DFT results

Within r²SCAN + SOC, electron carriers in orthorhombic LaSb3O9 (Cmcm, no. 63) is found to have a S (600 K, doping 1e+18 cm⁻³) of -458 μV K⁻¹, a S (600 K, doping 1e+19 cm⁻³) of -264 μV K⁻¹ and a S (600 K, doping 1e+20 cm⁻³) of -102 μV K⁻¹. Within r²SCAN + SOC, positive charge carriers (holes) in ilmenite SnTiO3 is found to have a S (600 K, doping 1e+18 cm⁻³) of 484 μV K⁻¹, a S (600 K, doping 1e+19 cm⁻³) of 289 μV K⁻¹ and a S (600 K, doping 1e+20 cm⁻³) of 119 μV K⁻¹. Positive charge carriers (holes) in rhombohedral Zr3LaF15 (R3m, no. 160) was studied in HSE06 + SOC (remark: The holes are so heavy that they may hop rather than move in bands, which the calculation assumes), where its S (600 K, doping 1e+18 cm⁻³) equals 814 μV K⁻¹, its S (600 K, doping 1e+19 cm⁻³) equals 616 μV K⁻¹, its S (600 K, doping 1e+20 cm⁻³) equals 417 μV K⁻¹ and its S (600 K, doping 1e+21 cm⁻³) equals 220 μV K⁻¹. Electron carriers in hexagonal NiDy2As2 (P63/mmc, no. 194) was studied in hybrid DFT (HSE06), where its S (600 K, doping 1e+18 cm⁻³) equals -20 μV K⁻¹, its S (600 K, doping 1e+19 cm⁻³) equals -20 μV K⁻¹, its S (600 K, doping 1e+20 cm⁻³) equals -22 μV K⁻¹ and its S (600 K, doping 1e+21 cm⁻³) equals -30 μV K⁻¹. Electrons in AsSe2 (C2/m) was studied in r²SCAN + SOC (remark: The undoped crystal's own electrons and holes change the coefficient by 10 μV/K or more up to 10¹⁹ per cm³ at 900 K, and the second set's often at heavier doping and lower temperature too. Those values hang on the gap, and on giving electrons and holes the same relaxation time. r2SCAN usually makes a gap too narrow. HSE06 gives these bands a gap of 1.06 eV), where its S (600 K, doping 1e+18 cm⁻³) equals -605 μV K⁻¹, its S (600 K, doping 1e+19 cm⁻³) equals -416 μV K⁻¹, its S (600 K, doping 1e+20 cm⁻³) equals -227 μV K⁻¹ and its S (600 K, doping 1e+21 cm⁻³) equals -74 μV K⁻¹. Electrons in ZnIr2S4 (Fd-3m) was studied in HSE06 + SOC, where its S (600 K, doping 1e+18 cm⁻³) equals -677 μV K⁻¹, its S (600 K, doping 1e+19 cm⁻³) equals -479 μV K⁻¹, its S (600 K, doping 1e+20 cm⁻³) equals -288 μV K⁻¹ and its S (600 K, doping 1e+21 cm⁻³) equals -130 μV K⁻¹. Within HSE06 + SOC, electron carriers in triclinic BaNpO4(OH)·H2O (P-1, no. 2) (remark: The electrons are so heavy that they may hop rather than move in bands, which the calculation assumes) is found to have a S (600 K, doping 1e+18 cm⁻³) of -801 μV K⁻¹, a S (600 K, doping 1e+19 cm⁻³) of -603 μV K⁻¹, a S (600 K, doping 1e+20 cm⁻³) of -404 μV K⁻¹ and a S (600 K, doping 1e+21 cm⁻³) of -202 μV K⁻¹. Electron carriers in monoclinic ZnNa2Ge2S6 (Cc, no. 9) was studied in HSE06 + SOC, where its S (600 K, doping 1e+18 cm⁻³) equals -602 μV K⁻¹, its S (600 K, doping 1e+19 cm⁻³) equals -404 μV K⁻¹, its S (600 K, doping 1e+20 cm⁻³) equals -211 μV K⁻¹ and its S (600 K, doping 1e+21 cm⁻³) equals -43 μV K⁻¹. Electron carriers in orthorhombic AuMgO2 (Cmmm, no. 65) was studied in r²SCAN + SOC (remark: The undoped crystal's own electrons and holes change the coefficient by 10 μV/K or more up to 10²¹ per cm³ at 300 K, up to 10²¹ at 600 K and up to 10²¹ at 900 K, and the second set's often at heavier doping and lower temperature too. Those values, of which some even have their sign reversed, hang on the overlap, and on giving electrons and holes the same relaxation time. r2SCAN can close a real gap. HSE06 gives these bands a gap of 0.37 eV), where its S (600 K, doping 1e+18 cm⁻³) equals 1 μV K⁻¹, its S (600 K, doping 1e+19 cm⁻³) equals 0 μV K⁻¹, its S (600 K, doping 1e+20 cm⁻³) equals -7 μV K⁻¹ and its S (600 K, doping 1e+21 cm⁻³) equals -48 μV K⁻¹. Electron carriers in orthorhombic PtTaTe5 (Cmcm, no. 63) was studied in r²SCAN + SOC (remark: The undoped crystal's own electrons and holes change the coefficient by 10 μV/K or more up to 10²⁰ per cm³ at 300 K, up to 10²⁰ at 600 K and up to 10²¹ at 900 K, and the second set's often at heavier doping and lower temperature too. Those values, of which some even have their sign reversed, hang on the overlap, and on giving electrons and holes the same relaxation time. r2SCAN can close a real gap), where its S (600 K, doping 1e+18 cm⁻³) equals 7 μV K⁻¹, its S (600 K, doping 1e+19 cm⁻³) equals 7 μV K⁻¹, its S (600 K, doping 1e+20 cm⁻³) equals 8 μV K⁻¹ and its S (600 K, doping 1e+21 cm⁻³) equals 11 μV K⁻¹. Within r²SCAN + SOC, positive charge carriers (holes) in hexagonal BeLiKF4 (P63, no. 173) (remark: The holes are so heavy that they may hop rather than move in bands, which the calculation assumes) is found to have a S (600 K, doping 1e+18 cm⁻³) of 865 μV K⁻¹, a S (600 K, doping 1e+19 cm⁻³) of 667 μV K⁻¹, a S (600 K, doping 1e+20 cm⁻³) of 468 μV K⁻¹ and a S (600 K, doping 1e+21 cm⁻³) of 268 μV K⁻¹. Electrons in HoPO4 (I41/amd) was studied in r²SCAN + SOC, where its S (600 K, doping 1e+18 cm⁻³) equals -762 μV K⁻¹, its S (600 K, doping 1e+19 cm⁻³) equals -564 μV K⁻¹, its S (600 K, doping 1e+20 cm⁻³) equals -367 μV K⁻¹ and its S (600 K, doping 1e+21 cm⁻³) equals -180 μV K⁻¹. Positive charge carriers (holes) in triclinic C6H3CsN2O6 (P-1, no. 2) was studied in r²SCAN + SOC (remark: The holes are so heavy that they may hop rather than move in bands, which the calculation assumes), where its S (600 K, doping 1e+18 cm⁻³) equals 728 μV K⁻¹, its S (600 K, doping 1e+19 cm⁻³) equals 529 μV K⁻¹, its S (600 K, doping 1e+20 cm⁻³) equals 330 μV K⁻¹ and its S (600 K, doping 1e+21 cm⁻³) equals 126 μV K⁻¹. Positive charge carriers (holes) in orthorhombic InNaK2P2 (Ibam, no. 72) was studied in r²SCAN + SOC, where its S (600 K, doping 1e+18 cm⁻³) equals 695 μV K⁻¹, its S (600 K, doping 1e+19 cm⁻³) equals 497 μV K⁻¹, its S (600 K, doping 1e+20 cm⁻³) equals 302 μV K⁻¹ and its S (600 K, doping 1e+21 cm⁻³) equals 137 μV K⁻¹. Within r²SCAN + SOC, positive charge carriers (holes) in chalcopyrite AlGaN2 is found to have a S (600 K, doping 1e+18 cm⁻³) of 770 μV K⁻¹, a S (600 K, doping 1e+19 cm⁻³) of 572 μV K⁻¹, a S (600 K, doping 1e+20 cm⁻³) of 374 μV K⁻¹ and a S (600 K, doping 1e+21 cm⁻³) of 187 μV K⁻¹. Positive charge carriers (holes) in orthorhombic SnAu2CaSe4 (I222, no. 23) was studied in r²SCAN + SOC, where its S (600 K, doping 1e+18 cm⁻³) equals 568 μV K⁻¹, its S (600 K, doping 1e+19 cm⁻³) equals 371 μV K⁻¹, its S (600 K, doping 1e+20 cm⁻³) equals 182 μV K⁻¹ and its S (600 K, doping 1e+21 cm⁻³) equals 53 μV K⁻¹. Within r²SCAN + SOC, electron carriers in trigonal Ca3P6O6N8 (P-3, no. 147) is found to have a S (600 K, doping 1e+18 cm⁻³) of -617 μV K⁻¹, a S (600 K, doping 1e+19 cm⁻³) of -421 μV K⁻¹, a S (600 K, doping 1e+20 cm⁻³) of -238 μV K⁻¹ and a S (600 K, doping 1e+21 cm⁻³) of -105 μV K⁻¹. Electron carriers in orthorhombic ScLiSiO4 (Pnma, no. 62) was studied in r²SCAN + SOC, where its S (600 K, doping 1e+18 cm⁻³) equals -801 μV K⁻¹, its S (600 K, doping 1e+19 cm⁻³) equals -603 μV K⁻¹, its S (600 K, doping 1e+20 cm⁻³) equals -406 μV K⁻¹ and its S (600 K, doping 1e+21 cm⁻³) equals -216 μV K⁻¹. Within r²SCAN + SOC, electron carriers in monoclinic KBPO4F (Cc, no. 9) is found to have a S (600 K, doping 1e+18 cm⁻³) of -508 μV K⁻¹, a S (600 K, doping 1e+19 cm⁻³) of -312 μV K⁻¹ and a S (600 K, doping 1e+20 cm⁻³) of -136 μV K⁻¹. Positive charge carriers (holes) in kesterite SnZnCuAgSe4 was studied in r²SCAN + SOC (remark: The undoped crystal's own electrons and holes change the coefficient by 10 μV/K or more up to 10¹⁸ per cm³ at 300 K, up to 10¹⁹ at 600 K and up to 10²⁰ at 900 K, and the second set's often at heavier doping and lower temperature too. Those values, of which some even have their sign reversed, hang on the gap, and on giving electrons and holes the same relaxation time. r2SCAN usually makes a gap too narrow. HSE06 gives these bands a gap of 0.75 eV), where its S (600 K, doping 1e+18 cm⁻³) equals -81 μV K⁻¹, its S (600 K, doping 1e+19 cm⁻³) equals 147 μV K⁻¹, its S (600 K, doping 1e+20 cm⁻³) equals 255 μV K⁻¹ and its S (600 K, doping 1e+21 cm⁻³) equals 119 μV K⁻¹. Electron carriers in triclinic Tl2GeS3 (P-1, no. 2) was studied in r²SCAN + SOC, where its S (600 K, doping 1e+18 cm⁻³) equals -632 μV K⁻¹, its S (600 K, doping 1e+19 cm⁻³) equals -435 μV K⁻¹, its S (600 K, doping 1e+20 cm⁻³) equals -251 μV K⁻¹ and its S (600 K, doping 1e+21 cm⁻³) equals -99 μV K⁻¹. Within r²SCAN + SOC, positive charge carriers (holes) in trigonal InNa3Cl6 (P-31c, no. 163) (remark: The holes are so heavy that they may hop rather than move in bands, which the calculation assumes) is found to have a S (600 K, doping 1e+18 cm⁻³) of 859 μV K⁻¹, a S (600 K, doping 1e+19 cm⁻³) of 661 μV K⁻¹, a S (600 K, doping 1e+20 cm⁻³) of 463 μV K⁻¹ and a S (600 K, doping 1e+21 cm⁻³) of 265 μV K⁻¹. Within r²SCAN + SOC, holes in KCuO2 (Cmcm) (remark: The undoped crystal's own electrons and holes change the coefficient by 10 μV/K or more up to 10¹⁸ per cm³ at 900 K, and the second set's often at heavier doping and lower temperature too. Those values hang on the gap, and on giving electrons and holes the same relaxation time. r2SCAN usually makes a gap too narrow. HSE06 gives these bands a gap of 2.97 eV) is found to have a S (600 K, doping 1e+18 cm⁻³) of 817 μV K⁻¹, a S (600 K, doping 1e+19 cm⁻³) of 618 μV K⁻¹, a S (600 K, doping 1e+20 cm⁻³) of 420 μV K⁻¹ and a S (600 K, doping 1e+21 cm⁻³) of 225 μV K⁻¹. Positive charge carriers (holes) in olivine-type SnMg2S4 was studied in HSE06 + SOC, where its S (600 K, doping 1e+18 cm⁻³) equals 724 μV K⁻¹, its S (600 K, doping 1e+19 cm⁻³) equals 526 μV K⁻¹, its S (600 K, doping 1e+20 cm⁻³) equals 331 μV K⁻¹ and its S (600 K, doping 1e+21 cm⁻³) equals 151 μV K⁻¹. Within HSE06 + SOC, positive charge carriers (holes) in tetragonal BiLaOSe2 (P4/nmm, no. 129) is found to have a S (600 K, doping 1e+18 cm⁻³) of 83 μV K⁻¹, a S (600 K, doping 1e+19 cm⁻³) of 340 μV K⁻¹, a S (600 K, doping 1e+20 cm⁻³) of 162 μV K⁻¹ and a S (600 K, doping 1e+21 cm⁻³) of 86 μV K⁻¹. Within r²SCAN + SOC, electron carriers in monoclinic Ga2MgBa2P4 (C2/m, no. 12) (remark: The undoped crystal's own electrons and holes change the coefficient by 10 μV/K or more up to 10¹⁸ per cm³ at 600 K and up to 10¹⁹ at 900 K, and the second set's often at heavier doping and lower temperature too. Those values hang on the gap, and on giving electrons and holes the same relaxation time. r2SCAN usually makes a gap too narrow. HSE06 gives these bands a gap of 0.91 eV) is found to have a S (600 K, doping 1e+18 cm⁻³) of -337 μV K⁻¹, a S (600 K, doping 1e+19 cm⁻³) of -423 μV K⁻¹, a S (600 K, doping 1e+20 cm⁻³) of -236 μV K⁻¹ and a S (600 K, doping 1e+21 cm⁻³) of -46 μV K⁻¹. Within HSE06 + SOC, positive charge carriers (holes) in monoclinic GeSiS3 (P21/c, no. 14) is found to have a S (600 K, doping 1e+18 cm⁻³) of 718 μV K⁻¹, a S (600 K, doping 1e+19 cm⁻³) of 520 μV K⁻¹, a S (600 K, doping 1e+20 cm⁻³) of 323 μV K⁻¹ and a S (600 K, doping 1e+21 cm⁻³) of 129 μV K⁻¹. Within r²SCAN + SOC, holes in 3R-MoSeS (R3m) (remark: The undoped crystal's own electrons and holes change the coefficient by 10 μV/K or more up to 10¹⁸ per cm³ at 900 K, and the second set's often at heavier doping and lower temperature too. Those values hang on the gap, and on giving electrons and holes the same relaxation time. r2SCAN usually makes a gap too narrow. HSE06 gives these bands a gap of 1.33 eV) is found to have a S (600 K, doping 1e+18 cm⁻³) of 560 μV K⁻¹, a S (600 K, doping 1e+19 cm⁻³) of 363 μV K⁻¹, a S (600 K, doping 1e+20 cm⁻³) of 177 μV K⁻¹ and a S (600 K, doping 1e+21 cm⁻³) of 54 μV K⁻¹. Within HSE06 + SOC, holes in Li6O(PO4)Cl (F-43m) (remark: The holes are so heavy that they may hop rather than move in bands, which the calculation assumes) is found to have a S (600 K, doping 1e+18 cm⁻³) of 934 μV K⁻¹, a S (600 K, doping 1e+19 cm⁻³) of 735 μV K⁻¹, a S (600 K, doping 1e+20 cm⁻³) of 537 μV K⁻¹ and a S (600 K, doping 1e+21 cm⁻³) of 340 μV K⁻¹. Within r²SCAN + SOC, holes in Ti3Sn7O20 (Cmmm) is found to have a S (600 K, doping 1e+18 cm⁻³) of 643 μV K⁻¹, a S (600 K, doping 1e+19 cm⁻³) of 446 μV K⁻¹, a S (600 K, doping 1e+20 cm⁻³) of 253 μV K⁻¹ and a S (600 K, doping 1e+21 cm⁻³) of 95 μV K⁻¹. Electron carriers in tetragonal BeZnSe2 (P-4m2, no. 115) was studied in HSE06 + SOC, where its S (600 K, doping 1e+18 cm⁻³) equals -555 μV K⁻¹, its S (600 K, doping 1e+19 cm⁻³) equals -362 μV K⁻¹, its S (600 K, doping 1e+20 cm⁻³) equals -190 μV K⁻¹ and its S (600 K, doping 1e+21 cm⁻³) equals -72 μV K⁻¹. Electron carriers in monoclinic Zn3SeS2 (Cc, no. 9) was studied in r²SCAN + SOC, where its S (600 K, doping 1e+18 cm⁻³) equals -360 μV K⁻¹, its S (600 K, doping 1e+19 cm⁻³) equals -175 μV K⁻¹ and its S (600 K, doping 1e+20 cm⁻³) equals -55 μV K⁻¹.